DFT results

When the reaction Ru(cymene)(chd·H)* + H2 → Ru(chd·H)(H2)* + cymene (with the co-reactant's H-H bond parted) on amorphous TiO2 with 4.1 OH per nm², carrying the product of O-H* + Ru(cymene)(chd) → O-Ru(cymene)(chd·H)* (1.46 nm² cell, gas at 10 Pa) is calculated with transition-state theory on HSE06-D3(BJ)//r2SCAN+rVV10 (remark: not checked against measurements; a lower path may exist; an approximate top, which may be no true saddle; one patch of a glass that a learned potential made; with estimated vibrations), the log10(net TOF / s⁻¹) at 150 °C, without competing reactions is -16.5, the log10(net TOF / s⁻¹) at 250 °C, without competing reactions is -12.7, the log10(net TOF / s⁻¹) at 350 °C, without competing reactions is -10.1 and the log10(net TOF / s⁻¹) at 450 °C, without competing reactions is -8.2.

We ran rev-vdW-DF2//r2SCAN+rVV10 on the reaction HfCl4 → HfCl3* + Cl* at a full inhibitor layer of 3-hexyne (bound by hexyne + H* → C6H11*; 2.8 per nm²) on Cu native-oxide surrogate, Cu2O(100) with 5.6 bridging OH per square nanometer (simulation cell cross-section 1.43 nm²) (remark: not checked against measurements; in the adsorbed product the ligand only bridges to the surface) and found that its reaction energy from the separated reactants to the adsorbed products is -1.07 eV.

When the reaction O-[C3H9Si]* + HfCl4 → O-HfCl3* + [C3H9Si]Cl at a full inhibitor layer of (dimethylamino)trimethylsilane (bound by SiMe3(NMe2) + H* → SiC3H9* + C2H7N; 3.1 per nm²) on hydroxylated monoclinic HfO2(-111), with 2.3 terminal OH and 2.3 bridging OH per nm² (1.31 nm² cell) is calculated with rev-vdW-DF2//r2SCAN+rVV10 (remark: not checked against measurements; a higher saddle may lie on the way), the ΔE‡ relative to the separated reactants is 2.32 eV and the energy barrier with respect to the adsorbed state is 2.60 eV.

When the reaction O-H* + HfCp(NMe2)3 → O-Hf(C5H5)(NMe2)2* + HNMe2 (HfCp(NMe2)3 = (cyclopentadienyl)tris(dimethylamido)hafnium) on hydroxylated w-ZnO(0001) with 5.6 bridging OH nm⁻² (simulation cell cross-section 1.08 nm²) is calculated with r2SCAN+rVV10 (remark: this method missed its lab check on barriers; a lower path may exist; a lower, reacted state exists; includes a rearrangement of the surface; other bonds change too; the adsorbed molecule has a nearly broken bond; the polar slab has an unscreened field), the energy barrier with respect to the adsorbed state is 0.11 eV.

We ran transition-state theory on optB88-vdW//r2SCAN+rVV10 on the reaction O-H* + Mo(PhEt)2 → O-Mo(PhEt)(PhEt·H)* (Mo(PhEt)2 = bis(ethylbenzene)molybdenum) on amorphous WO3 with 4.1 OH/nm² (model of the native oxide on W) (at a gas pressure of 10 Pa, in a 1.46 nm² simulation cell) (remark: r2SCAN+rVV10 missed its lab check on sticking probabilities; a lower path may exist; a spin crossing wasn't calculated; an electron probably moves on adsorption; one patch of a glass that a learned potential made; the adsorbed molecule is an ion; the path was followed in a higher electronic state; with estimated vibrations) and found that its log10 of the rate constant from the adsorbed state in s⁻¹ at 250 °C is 0.8.

We ran r2SCAN+rVV10 on bis(cyclopentadienyl)ruthenium adsorbed on clean amorphous Al2O3 (simulation cell cross-section 1.11 nm²) (remark: includes a rearrangement of the surface; one patch of a glass that a learned potential made) and found that its shortest adsorbate–surface C–Al distance (C of the adsorbate, Al of the surface) is 2.51 angstrom and its net Bader charge on the adsorbed molecule is 0.10 e.

When the reaction O-H* + HfCl4 → O-HfCl3* + HCl at a full inhibitor layer of (dimethylamino)dimethyl(3,3,3-trifluoropropyl)silane (bound by SiMe2(C2H4CF3)(NMe2) + H* → SiC5H10F3* + C2H7N; 2.1 per nm²) on a-SiO2 with a surface OH coverage of 4.1 per nm² (simulation cell cross-section 1.45 nm²) is calculated with HSE06-D3(BJ)//r2SCAN+rVV10 (remark: not checked against measurements; one patch of a glass that a learned potential made; the slab has a lower form), the ΔE‡ relative to the separated reactants is 0.29 eV, the energy barrier with respect to the adsorbed state is 0.91 eV, the inhibitor-induced shift in transition-state energy (inhibited minus uninhibited surface, each at its best site) is 1.02 eV, the reaction energy from the separated reactants to the adsorbed products is 0.00 eV and the net reaction energy with reactants and products at infinite separation is 0.13 eV.

We ran transition-state theory on r2SCAN+rVV10 on the reaction N-H* + MoCl5 → N-MoCl4* + HCl at a full inhibitor layer of butyltrihydroxysilane (bound by Si(nBu)(OH)3 + NH2* → SiC4H11O3* + NH3; 3.4 per nm²) on amorphous Si3N4 with 4.3 NH2 and 4.3 NH per nm² (1.16 nm² cell, gas at 10 Pa) (remark: not checked against measurements; a higher saddle may lie on the way; from a constrained structure, not a true saddle; its edge-sharing tetrahedra may be unusually reactive; its electronic state is in doubt; one patch of a glass that a learned potential made; the slab has a lower form; with estimated vibrations) and found that its log10 of the frequency factor for reaction of the adsorbed molecule in s⁻¹ at 400 °C is 10.7 and its log10 of the rate constant from the adsorbed state in s⁻¹ at 400 °C is -9.6.

We ran transition-state theory on r2SCAN+rVV10 on tricarbonyl(1,3-cyclohexadiene)ruthenium adsorbed on clean distorted cubic-phase TaN(100) (at a gas pressure of 10 Pa, in a 1.54 nm² simulation cell) (remark: not checked against measurements; a structure isn't fully relaxed; the ideal slab's distortion is peculiar to this cell) and found that its lg θ_eq for molecular adsorption at 250 °C, with no reactions considered is 0.0.

We ran r2SCAN+rVV10 on the reaction Ru(C5H5)* + H2 → RuH(C5H5)* + H* (with that H on an atom that held the fragment) on OH-terminated amorphous Ta2O5 (4.7 OH per nm²) carrying O-Ru(C5H5)* formed via O-H* + RuCp2 → O-Ru(C5H5)* + CpH (simulation cell cross-section 1.27 nm²) (remark: one patch of a glass that a learned potential made; the slab has a lower form) and found that its newly formed H-O bond length in the product is 0.96 angstrom and its newly formed Ru-H bond length in the product is 1.65 angstrom.

When tetrakis(tert-butoxo)hafnium adsorbed on TiN(111) slab with NH groups filling all the positions that would continue the N sublattice (at a gas pressure of 10 Pa, in a 1.47 nm² simulation cell) is calculated with transition-state theory on optB88-vdW//r2SCAN+rVV10 (remark: not checked against measurements), the lg θ_eq for molecular adsorption at 250 °C, with no reactions considered is -4.5.

When the initial uptake of tricarbonyl(2,3-dimethylbutadiene)ruthenium with no inhibitor on Ru(0001) (bare) versus a-HfO2 with 6.7 F nm⁻² (10 Pa precursor partial pressure) is calculated with transition-state theory on rev-vdW-DF2//r2SCAN+rVV10 (no better than guessing on published processes) (remark: this method missed its lab check on sticking probabilities; first steps on ideal surfaces, not a film's selectivity; one patch of a glass that a learned potential made; the slab has a lower form; this approach missed its lab check on selectivity; uptake on Ru(0001) may be too high), the log10 uptake-rate ratio, Ru(0001) vs. F-terminated HfO2, at 150 °C is 11.8, the log10 uptake-rate ratio, Ru(0001) vs. F-terminated HfO2, at 250 °C is 10.6 and the log10 uptake-rate ratio, Ru(0001) vs. F-terminated HfO2, at 350 °C is 9.8.

When MoCl5 adsorbed on a full inhibitor layer of (dimethylamino)trimethylsilane (bound by SiMe3(NMe2) → SiC5H14N* + ½ H2; 2.2 per nm²) on clean Ru(10-10) surface (simulation cell cross-section 0.92 nm²) is calculated with rev-vdW-DF2//r2SCAN+rVV10 (remark: not checked against measurements; its electronic state is in doubt; r2SCAN+rVV10's magnetism here may be an artefact), the adsorption energy of the intact molecule, negative when bound is -5.16 eV.

When the reaction [C4H9S]* + Ru(EtCp)2 → EtCp* + [C4H9S]Ru(EtCp) (Ru(EtCp)2 = bis(ethylcyclopentadienyl)ruthenium) at a full inhibitor layer of butanethiol (bound by BuSH → C4H9S* + H*; 2.5 per nm²) on bare TiC(100) (1.21 nm² cell, gas at 10 Pa) is calculated with transition-state theory on optB88-vdW//r2SCAN+rVV10 (remark: not checked against measurements; from a constrained structure, not a true saddle; the separated products may be too high; with estimated vibrations), the log10(net TOF / s⁻¹) at 150 °C, without competing reactions is -26.0, the log10(net TOF / s⁻¹) at 250 °C, without competing reactions is -21.0 and the log10(net TOF / s⁻¹) at 350 °C, without competing reactions is -17.8.

When the reaction Ru(chd)(CO)3 → Ru(chd)(CO)2* + CO* (Ru(chd)(CO)3 = tricarbonyl(1,3-cyclohexadiene)ruthenium) on bare Co(0001) (0.84 nm² cell) is calculated with rev-vdW-DF2//r2SCAN+rVV10 (remark: not checked against measurements; a structure isn't fully relaxed), the reaction energy from the separated reactants to the adsorbed products, with the surface annealed is -3.09 eV.

When the reaction C4H9S* + NH3 → BuSH + NH2* at a full inhibitor layer of butanethiol (bound by BuSH → C4H9S* + ½ H2; 6.1 per nm²) on clean W(110) surface (simulation cell cross-section 1.48 nm²) is calculated with r2SCAN+rVV10 (remark: this method missed its lab check on layers' densities and losses), the ΔE‡ relative to the separated reactants is 1.18 eV, the reaction energy from the separated reactants to the adsorbed products is 0.49 eV, the net reaction energy with reactants and products at infinite separation is 1.70 eV and the ΔE_des (gaseous product) is 1.21 eV.

When the reaction O-H* + HfCp(NMe2)3 → O-Hf(C5H5)(NMe2)2* + HNMe2 (HfCp(NMe2)3 = (cyclopentadienyl)tris(dimethylamido)hafnium) on hydroxylated hexagonal La2O3(0001), with 10.0 OH per nm² (1.20 nm² cell, gas at 10 Pa) is calculated with transition-state theory on ωB97M-V//r2SCAN+rVV10 (remark: r2SCAN+rVV10 missed its lab check on sticking probabilities; includes a rearrangement of the surface; the slab has a lower form; the surface has many forms, and lower ones may exist), the log10(net TOF / s⁻¹) at 150 °C, without competing reactions is 4.1, the log10(net TOF / s⁻¹) at 250 °C, without competing reactions is 4.0, the log10(net TOF / s⁻¹) at 350 °C, without competing reactions is 3.0 and the log10(net TOF / s⁻¹) at 450 °C, without competing reactions is 1.8.

When the reaction N-H* + RuO4 → N-RuO3(OH)* on Si(100)-(2×1), with one NH2 and one H on each dimer, and every NH2 on the same side of the row (1.18 nm² cell) is calculated with optB88-vdW//r2SCAN+rVV10 (remark: r2SCAN+rVV10 missed its lab check on barriers; a lower, reacted state exists; an electron probably moves on adsorption), the energy barrier with respect to the adsorbed state is 1.06 eV.

We ran optB88-vdW//r2SCAN+rVV10 on the reaction HfCl4 → HfCl3* + Cl* at a full inhibitor layer of isopropanol (bound by iPrOH → C3H7O* + ½ H2; 3.4 per nm²), less one molecule per cell, on bare Cu(111) (1.48 nm² cell) (remark: not checked against measurements) and found that its reaction energy from the separated reactants to the adsorbed products is -0.67 eV.

We ran ωB97M-V//r2SCAN+rVV10 on the reaction O-H* + Ru(PhEt)(Et-chd) → O-Ru(PhEt)(Et-chd·H)* (Ru(PhEt)(Et-chd) = (1-ethyl-1,4-cyclohexadiene)(ethylbenzene)ruthenium) on amorphous Si2N2O with surface coverages of 1.7 nm⁻² for NH2, 3.4 nm⁻² for OH and 3.4 nm⁻² for NH (simulation cell cross-section 1.18 nm²) (remark: not checked against measurements; its edge-sharing tetrahedra may be unusually reactive; one patch of a glass that a learned potential made; the slab has a lower form) and found that its reaction energy from the separated reactants to the adsorbed products is -0.50 eV.

When the reaction Ru(EtCp)2 → C14H17Ru* + H* (by C-H scission; Ru(EtCp)2 = bis(ethylcyclopentadienyl)ruthenium) at a full inhibitor layer of (dimethylamino)trimethylsilane (bound by SiMe3(NMe2) + H* → SiC3H9* + C2H7N; 2.7 per nm²), less one molecule per cell, on a-MoO3 surface (4.1 OH nm⁻²) representing the native oxide of molybdenum (simulation cell cross-section 1.46 nm²) is calculated with optB88-vdW//r2SCAN+rVV10 (remark: not checked against measurements; a surface atom is drawn up, over an unknown barrier; one patch of a glass that a learned potential made), the reaction energy from the separated reactants to the adsorbed products is -0.33 eV.

We ran transition-state theory on rev-vdW-DF2//r2SCAN+rVV10 on tricarbonyl(trimethylenemethane)ruthenium adsorbed on a full inhibitor layer of aniline (bound by aniline → C6H6N* + ½ H2; 3.9 per nm²), less one molecule per cell, on 0.50 ML O/Mo(110) in the (2×1) phase (3-fold hollow sites) (at a gas pressure of 10 Pa, in a 1.82 nm² simulation cell) (remark: not checked against measurements; with estimated vibrations) and found that its lg θ_eq for molecular adsorption at 250 °C, with no reactions considered is -9.9.

When the reaction O-[C3H9Si]* + HfCl4 → O-HfCl3* + [C3H9Si]Cl at a full inhibitor layer of (dimethylamino)trimethylsilane (bound by SiMe3(NMe2) + H* → SiC3H9* + C2H7N; 2.3 per nm²), less one molecule per cell, on hydroxylated rutile SnO2(110) (4.7 terminal and 4.7 bridging OH per nm²) (simulation cell cross-section 1.29 nm²) is calculated with optB88-vdW//r2SCAN+rVV10 (remark: not checked against measurements; from a constrained structure, not a true saddle; sensitive to the slab's thickness), the ΔE‡ relative to the separated reactants is 0.88 eV and the energy barrier with respect to the adsorbed state is 2.57 eV.

We ran transition-state theory on HSE06-D3(BJ)//r2SCAN+rVV10 on the reaction O-H* + Hf(NEtMe)4 → O-Hf(NEtMe)3* + HNEtMe (Hf(NEtMe)4 = tetrakis(ethylmethylamido)hafnium) on a-InGaZnO4 with a surface OH coverage of 6.9 per nm² (at a gas pressure of 10 Pa, in a 2.33 nm² simulation cell) (remark: r2SCAN+rVV10 missed its lab check on sticking probabilities; includes a rearrangement of the surface; one patch of a glass that a learned potential made; other bonds change too; the adsorbed molecule has a nearly broken bond; the slab has a lower form) and found that its Arrhenius E_a of the reaction from the adsorbed state at 250 °C is 0.04 eV and its log10 of the rate constant from the adsorbed state in s⁻¹ at 250 °C is 12.4.

When tetrakis(dimethylamido)hafnium adsorbed on a full inhibitor layer of butanethiol (bound by BuSH + OH* → C4H9S* + H2O; 3.8 per nm²), less one molecule per cell, on disordered RuO2 layer on Ru(0001), with 3.8 OH per nm² (a model of ruthenium's native oxide) (1.57 nm² cell, gas at 10 Pa) is calculated with transition-state theory on optB88-vdW//r2SCAN+rVV10 (remark: not checked against measurements; its electronic state is in doubt; one patch of a glass that a learned potential made; the reference layer relaxed to a lower form; with estimated vibrations), the lg θ_eq for molecular adsorption at 250 °C, with no reactions considered is -2.3.

When tricarbonyl(2,3-dimethylbutadiene)ruthenium adsorbed on Si0.5Ge0.5(100)-(2×1), with one H on each dimer atom (1.22 nm² cell) is calculated with HSE06-D3(BJ)//r2SCAN+rVV10 (remark: not checked against measurements; one random arrangement of the alloy), the adsorption energy of the intact molecule, negative when bound is -0.70 eV.

When H2 adsorbed on a full inhibitor layer of ethanol (bound by EtOH + OH* → C2H5O* + H2O; 5.7 per nm²) on wurtzite-type CoO(0001) surface with a bridging OH coverage of 5.7 nm⁻² (model of the native oxide of Co) (simulation cell cross-section 1.40 nm²) is calculated with HSE06-D3(BJ)//r2SCAN+rVV10 (remark: r2SCAN+rVV10 missed its lab check on layers' densities and losses; includes a rearrangement of the surface; the reference surface relaxed to a lower form), the adsorption energy of the intact molecule, negative when bound is -0.10 eV.